First-principles data

1. orthorhombic magnesium silicon nitride (Pna21), (010) in-plane biaxial strain of -1%: DFT (r2SCAN) hole eff. mass (directional harmonic avg.) 1.395 m_0, elastic strain energy 1.959 meV/atom, ⟨σ_∥⟩ (tension positive) -2.941 GPa
2. CoFe (R-3m): LAK calculated bandgap 0.0 eV; vs measured: CoFe (phase not stated): band gap = 0 eV (metallic, no gap)
3. Sc2GaAlO6 (Cm), same cell size and shape as In2GaAlO6: vdW-DF-cx electron effective mass 0.43 m_0
4. zinc-blende SnGe, +1.5% [110]/[001] shear strain: optB88-vdW DOS near E_F (about ±0.2 eV) 0.068 states/eV per atom, elastic strain energy 0.611 meV/atom, shearing stress 0.451 GPa
5. FeNi5O6 (C2/m), (001) in-plane biaxial strain of +1%: DFT (PBE) (remark: not the ground state; doubtful) DOS near E_F (about ±0.4 eV) 0.593 states/eV per atom, spin polarization near the Fermi level -49.97 %
6. silver sulfide (Ag2S) (P43212): LDA+SOC DOS near E_F (about ±0.4 eV) 0.184 states/eV per atom
7. HgZnS2 (P3m1), external pressure of 1 GPa: DFT (PBEsol) volume per atom 22 Å³ per atom
8. GdFeO3-type cesium europium bromide: PBE+U magnetization M 1.4 Bohr magnetons per atom
9. Ta3Al5 (Pmmm), biaxially strained by +2.4% in the (010) plane, cell otherwise fixed: MACE-MPA-0 (machine-learned potential) elastic strain energy 20.36 meV/atom, ⟨σ_∥⟩ (tension positive) 7.856 GPa
10. HgZn2SeTe2 (P3m1), (10-10) in-plane biaxial strain of +1.5%: DFT (PBEsol) (remark: without LO-TO splitting) highest phonon wavenumber at q = 0 (without LO–TO splitting) 207 1/cm
11. InAlN2 (P3m1): DFT (PBE) electron effective mass 0.15 m_0
12. TaMo2S3Se3 (P3m1): PBE+D3(BJ) density ρ 6.954 g/cm3, nearest-neighbor distance averaged over all atoms 2.465 Å, length of lattice vector a 3.270 Å, c 18.20 Å, avg. NN distance at the Ta site (6 neighbors) 2.511 Å
13. B6N5P (R32), external pressure of 2 GPa: rev-vdW-DF2 volume change -5.259 %
14. CrI3, sheet: hybrid DFT (HSE06) magnetization M 0.8 Bohr magnetons per atom
15. zinc telluride (ZnTe), (001) in-plane biaxial strain of +1.6%: PBE+D3(BJ) elastic strain energy 2.269 meV/atom, ⟨σ_∥⟩ (tension positive) 1.041 GPa
16. HfPt3S7Se (P3m1), external pressure of 4.5 GPa: r²SCAN+rVV10 DOS near E_F (about ±0.4 eV) 0.098 states/eV per atom
17. B20 cobalt monogermanide: SevenNet-0 (machine-learned potential) volume per atom 13 Å³ per atom
18. AgCu2Sn (F-43m): DFT (r2SCAN) enthalpy of formation 0.2 eV/atom
19. Sr3Pt2O7 (C2/m): DFT (PBE) (remark: doubtful: it includes the strain energy of another functional's geometry) enthalpy of formation -1.6 eV/atom
20. β-Sn3N4 (P63/m), -3% biaxial strain in the (0001) plane: SCAN volume per atom 16 Å³ per atom
21. LiNiO2 (C2/m), +4.5% biaxial strain in the (100) plane: DFT (PBEsol) (remark: doubtful) nearest-neighbor distance averaged over all atoms 1.994 Å, smallest first-neighbour distance of nickel 1.956 Å, maximum first-shell Ni–neighbour separation r_max 1.958 Å
22. TiHf2NbSi4 (Pmmm): PET-OMat-S (machine-learned potential) K_0 132 GPa
23. rhombohedral molybdenum disulfide, (0001) in-plane biaxial strain of -1%: GW (G0W0@PBEsol) calculated E_g (direct) 2.437 eV
24. AuBiTe2O8 (P2), external pressure of 12 GPa: DFT (PBEsol) volume per atom 13 Å³ per atom